{"formula": "Tl4HgBr6", "sg": "P4/mnc", "xc": "r2SCAN+rVV10", "ΔH_f [eV/atom]": -0.86}
{"formula": "Hf3GeN2", "sg": "P63/mmc", "xc": "r2SCAN", "ε_2 at 3 eV excluding the intraband (Drude) term": 8.7, "ε_2 at 5 eV excluding the intraband (Drude) term": 4.4}
{"formula": "trigonal Cs3ScAs2O8", "sg": "No. 164", "xc": "r2SCAN", "energy separation ΔE to the next valence band [eV]": 0.00}
{"formula": "triclinic C22H34N2Ni2O20", "sg": "No. 2", "xc": "r2SCAN+rVV10", "2p-projected electron count per N site in the occupied bands": 3.4, "band center ε_2p − E_VBM of occupied N states [eV]": -7.47, "1s-projected electron count per H site in the occupied bands": 0.5, "band center ε_1s − E_VBM of occupied H states [eV]": -6.77, "3d-projected electron count per Ni site in the occupied bands": 8.3, "band center ε_3d − E_VBM of occupied Ni states [eV]": -1.11}
{"formula": "natalyite (VNaSi2O6)", "xc": "r2SCAN+U", "average Bader charge of Na [e]": 0.89, "average Bader charge of V [e]": 2.02, "average Bader charge of Si [e]": 3.33, "average Bader charge of O [e]": -1.60}
{"formula": "monoclinic Al2Pd8Nb", "sg": "No. 12", "xc": "r2SCAN", "remark": "metallic, and in good metals electrons carry most of the heat", "Pugh ratio (K/G)": 3.14, "longitudinal sound velocity v_L [km s⁻¹]": 5.05, "transverse sound velocity [km s⁻¹]": 2.39, "Debye velocity [km s⁻¹]": 2.68, "T_D [K]": 325, "minimum phonon thermal conductivity [W/mK]": 0.90}
{"formula": "AgZn2Cl5", "sg": "Cmcm", "xc": "r2SCAN", "band gap E_g neglecting spin-orbit coupling (r2SCAN) [eV]": 3.54}
{"formula": "tetragonal RhCrNb2", "sg": "No. 123", "xc": "r2SCAN", "density of electronic states at ε_F [per eV per atom]": 0.75}
{"formula": "MgAgAs-type PtErSb", "xc": "GW (G₀W₀@r2SCAN)", "QP renormalization factor Z_VBM": 0.76, "quasiparticle residue at the bottom of the conduction band": 0.77}
{"formula": "tetragonal Al2AgPdLa", "sg": "No. 129", "xc": "r2SCAN", "optical reflectivity R at 450 nm [%]": 49, "optical reflectivity R at 550 nm [%]": 57, "optical reflectivity R at 633 nm [%]": 58, "optical reflectivity R at 650 nm [%]": 61}
{"formula": "monoclinic Pt3PdSb2", "sg": "No. 12", "xc": "r2SCAN", "optical reflectivity R at 450 nm [%]": 51, "optical reflectivity R at 550 nm [%]": 55, "optical reflectivity R at 633 nm [%]": 60, "optical reflectivity R at 650 nm [%]": 60}
{"formula": "monoclinic lutetium tungstate (Lu2W3O12)", "sg": "No. 15", "xc": "r2SCAN + spin-orbit coupling", "spin splitting ΔE_VB [meV]": 0.00, "spin-splitting coefficient α_VB [eV Å]": 0.00, "SOC-induced conduction-band spin splitting [meV]": 0.00, "conduction-band spin-splitting coefficient α [eV Å]": 0.00}